Compound; Space group; Theory; Vibrational free energy (50 K) [meV/atom]; Vibrational free energy (100 K) [meV/atom]; Vibrational free energy (200 K) [meV/atom]; Vibrational free energy (298 K) [meV/atom]; Vibrational free energy (600 K) [meV/atom]; Vibrational free energy (1000 K) [meV/atom]
NbP4O12; #15; DFT (r2SCAN); 100; 98; 91; 78; 7; -136
BaIn2Te2S2; Cccm; r²SCAN+rVV10; 23; 17; -10; -48; -209; -481
La3MoO6; #148; r²SCAN+U; 51; 49; 37; 17; -85; -278
PZO (PbZrO3); #8; DFT (r2SCAN); 50; 47; 31; 7; -107; -315
VF3·3H2O; #160; r²SCAN+U+rVV10; 178; 177; 170; 158; 95; -31
VO(PO4); P4/n; r²SCAN+rVV10; 95; 94; 88; 75; 7; -134
Sr6AlRu2O12; #12; DFT (r2SCAN); 56; 54; 43; 24; -74; -260
strontium tellurite (SrTeO3); #14; DFT (r2SCAN); 55; 52; 37; 13; -96; -298
GaCrTeO6; #102; r²SCAN+U; 79; 78; 72; 60; -11; -159
ErAgPb; P-62m; DFT (r2SCAN); 15; 6; -27; -72; -254; -557
RhS2; Pa-3; DFT (r2SCAN); 41; 39; 26; 3; -108; -314
Pd5B2; #15; DFT (r2SCAN); 40; 37; 20; -6; -129; -349